Calculated properties

ωB97X-D3(BJ) gives gaseous BClI (name: chloroiodoboron) a Hirshfeld charge on the B atom of 0.03 e, a Hirshfeld charge on the Cl atom of -0.03 e, a Hirshfeld charge on the I atom of 0.00 e, a Hirshfeld spin population on the B atom of 0.71, a Hirshfeld spin population on the Cl atom of 0.13 and a Hirshfeld spin population on the I atom of 0.17. r2SCAN predicts that t-phase HfO₂ (space group P42/nmc) with 12.5 cation% Ga and 12.5 cation% Ta (zero pressure, one Hf₂₄Ga₄Ta₄O₆₄ SQS) (remark: the same calculation in r2SCAN+rVV10 missed its lab check; the tetragonal cell is distorted, and is tetragonal only on average; the cell is held, and may deform if free; functionals disagree widely) has a mean static permittivity (at fixed strain) of 40.0, a lowest principal static permittivity (at fixed strain) of 17.5, a middle principal static permittivity (at fixed strain) of 45.8 and a highest principal static permittivity (at fixed strain) of 56.6. r2SCAN+rVV10 gives the Pd(001)/P4mm-PbTiO₃(001)/Pd(001) junction in short circuit (16 cation planes thick, ending in TiO2 below and PbO above, fcc Pd strained to fit the film, abrupt single-domain model, polarized away from the top interface, planes counted from the interface that the polarization points away from) (remark: not checked against measurements) an out-of-plane polar cation-anion offset in cation plane 13 of 0.21 Å, an out-of-plane polar cation-anion offset in cation plane 14 of 0.18 Å, an out-of-plane polar cation-anion offset in cation plane 15 of 0.22 Å and an out-of-plane polar cation-anion offset in cation plane 16 of 0.19 Å. ωB97M-V without VV10//ωB97X-D3(BJ) predicts that gaseous Ta(OMe)5 (name: pentamethoxotantalum) (remark: not checked against measurements) has a mean static electronic polarizability of 19.7 Å³. RPBE//rev-vdW-DF2 gives WO((CH₃)₃CN) adsorbed on the W(110) surface (remark: the same calculation in rev-vdW-DF2 missed its lab check) a formation energy (against W(s), CH4(g), NH3(g), H2O(g) and H2(g)) of 2.41 eV. scalar-relativistic MP2 predicts that a neutral Si atom interacting with a neutral Mn atom in vacuum (different orbitals for different spins, lowest state found) (remark: unlike r2SCAN's) has a net number of unpaired spins (1 Å apart) of 1, a net number of unpaired spins (1.4 Å apart) of 1, a net number of unpaired spins (1.5 Å apart) of 1 and a net number of unpaired spins (1.6 Å apart) of 1. PBEsol predicts that w-Al₀.₈₃Sc₀.₁₇N:La with La at 8.33% of cation sites (zero stress, one Al₃₆Sc₈La₄N₄₈ special quasirandom structure (SQS), single-domain) (remark: not checked against measurements) has a piezoelectric constant e33 of 2.20 C/m², a piezoelectric constant e31 of -0.68 C/m², a piezoelectric constant e15 of -0.44 C/m² and a piezoelectric constant e31,f of a clamped film of -1.76 C/m². LDA gives a rutile-based superlattice of TiO₂ and HfO₂ layered parallel to the (100) plane (3 and 3 cation planes in turn, stress-free, space group P2, the ideal rutile cell's axes, single domain at 0 K and fixed strain) (remark: the same calculation in r2SCAN+rVV10 missed its lab check; the cell is polar, so this may be a frozen ferroelectric's response; undoped rutile TiO2 comes out much too soft) a permittivity between fields of ±1 MV/cm (normal to the layers) of 37.8, a polarization induced by 1 MV/cm (normal to the layers) of 3.26 μC/cm² and an energy density stored at 1 MV/cm (normal to the layers) of 1.63 J/cm³. DD-r2SCAN predicts that S replacing O (S_O) in InGaZnO₄ (space group P2/m) (cations ordered, O site, first shell of 2 Ga + 2 Zn with mean distance 2.03 Å, m_tot = 1 μB at q = +1 and 0 μB at q = 0, metastable (not lowest-energy) state at q = 0) (remark: one charge is never the lowest (negative U)) has a mass-weighted displacement ΔQ between the charge states (+1/0) of 2.58 amu^½ Å and a largest displacement of an atom between the charge states (+1/0) of 0.21 Å. optB88-vdW//rev-vdW-DF2 gives the Rh₂Si (012) surface (space group Pnma) (outer planes as cut: Rh/Rh/Rh/Rh at depths of 0.0/0.1/0.7/0.8 Å, axes: 5.5 × 3.9 × 7.4 Å) (remark: not checked against measurements) a surface energy (at mid-range chemical potentials) of 2.50 J/m2. r2SCAN predicts that Zr at the Σ9 symmetric tilt boundary with GB plane (114) and tilt axis [11̄0] in bcc Mo (substitutional at a Mo site 2.9 Å from the GB plane, one solute per 0.84 nm²) (remark: this method missed its lab check) has a segregation energy from a substitutional site in bulk Mo (negative if bound) of -0.05 eV. PBEsol gives a periodic (111) heterostructure of alternating SrTiO₃ and SrHfO₃ perovskite layers (layers 1 and 1 cation planes thick, unstressed P21/c cell, pseudo-cubic axes ordered a ≤ b ≤ c) (remark: not checked against measurements) a lattice constant a of 3.975 Å, a lattice constant b of 3.987 Å, a lattice constant c of 3.987 Å, a volume per formula unit of 63.19 Å³, a mean bond angle at the anions that join octahedra of 162.6 degrees and a largest deviation of a cell angle from 90° of 0.1 degrees.